Calculated properties

compound; system; theory; remark; result
substitutional Co on the Al site at the Σ5(310)[001] symmetric tilt grain boundary of CsCl-type NiAl; 1.29 solute atoms per nm²; LDA + Landauer transport; "the same calculation in r2SCAN missed its lab check on pure metals' clean boundaries; the functionals differ widely on the added resistance; what a magnetic solute adds depends strongly on the functional; may not be converged"; "solute contribution to the specific grain boundary resistance 0.089 fΩ m²; area-normalized resistance 0.639 fΩ m²; mean electron reflectivity 39.2 %; Landauer conductance per unit area 0.6136 ×10¹⁵ S/m²"
hydrogen at the Σ5 [001](210) symmetrical tilt grain boundary in fcc copper; interstitial, 1.17 solute atoms per nm²; r²SCAN + Landauer transport; this method missed its lab check on pure metals' clean boundaries; "solute contribution to the specific grain boundary resistance 0.023 fΩ m²; area-normalized resistance 0.165 fΩ m²; mean electron reflectivity 16.1 %; Landauer conductance per unit area 0.9709 ×10¹⁵ S/m²"
Si at the (101̄1)[12̄10] symmetric tilt grain boundary in hcp Ru; substituting for Ru, 2.53 solute atoms per nm²; LAK + Landauer transport; "the same calculation in r2SCAN missed its lab check on pure metals' clean boundaries; may not be converged"; "solute contribution to the specific grain boundary resistance 0.254 fΩ m²; area-normalized resistance 0.541 fΩ m²; mean electron reflectivity 46.8 %; Landauer conductance per unit area 0.8651 ×10¹⁵ S/m²"
S_Al substitution at the Σ3 (112)[11̄0] STGB in CsCl-type RuAl; 4.59 solute atoms per nm²; r²SCAN + Landauer transport; "this method missed its lab check on pure metals' clean boundaries; may not be converged"; "solute contribution to the specific grain boundary resistance 0.301 fΩ m²; area-normalized resistance 0.956 fΩ m²; mean electron reflectivity 56.7 %; Landauer conductance per unit area 0.5925 ×10¹⁵ S/m²"
O impurity atom in an interstitial site of the asymmetric 33.6° Σ33 (2̄ 1̄3 5)/(3̄ 3̄ 2) GB in bcc Mo; site ranked 57 of 90 from the most stable by a learned potential, 0.72 solute atoms per nm²; r²SCAN + Landauer transport; this method missed its lab check on pure metals' clean boundaries; "solute contribution to the specific grain boundary resistance 0.068 fΩ m²; area-normalized resistance 0.906 fΩ m²; average probability that an electron coming from the (2̄ 1̄3 5) grain is reflected 52.7 %; average probability that an electron coming from the (3̄ 3̄ 2) grain is reflected 52.0 %; Landauer conductance per unit area 0.5782 ×10¹⁵ S/m²"
Co substituting for Mo at the (112)[1-10] symmetric tilt grain boundary in C11b MoSi2; 2.44 solute atoms per nm²; LAK + Landauer transport; "the same calculation in r2SCAN missed its lab check on pure metals' clean boundaries; the functionals differ widely on the added resistance; may not be converged; sensitive to the cell, as the crystal has few channels"; "solute contribution to the specific grain boundary resistance 2.6 fΩ m²; area-normalized resistance 19.0 fΩ m²; mean electron reflectivity 68.8 %; Landauer conductance per unit area 0.03627 ×10¹⁵ S/m²"
F at the Σ5 (001) twist grain boundary in fcc Rh; substituting for Rh, 2.77 solute atoms per nm²; PBEsol + Landauer transport; "the same calculation in r2SCAN missed its lab check on pure metals' clean boundaries; the solute changed the boundary's structure; may not be converged"; "solute contribution to the specific grain boundary resistance 0.094 fΩ m²; area-normalized resistance 0.515 fΩ m²; mean electron reflectivity 54.9 %; Landauer conductance per unit area 1.066 ×10¹⁵ S/m²"
interstitial O solute at the asymmetric θ-CuAl₂ grain boundary with boundary planes (5̄ 3̄ 4) and (3̄ 2 1) and misorientation angle 31°; site ranked 12 of 88 from the most stable by a learned potential, 0.91 solute atoms per nm²; PBEsol + Landauer transport; the same calculation in r2SCAN missed its lab check on pure metals' clean boundaries; "solute contribution to the specific grain boundary resistance 0.053 fΩ m²; area-normalized resistance 0.985 fΩ m²; average probability that an electron coming from the (5̄ 3̄ 4) grain is reflected 49.9 %; average probability that an electron coming from the (3̄ 2 1) grain is reflected 48.3 %; Landauer conductance per unit area 0.4985 ×10¹⁵ S/m²"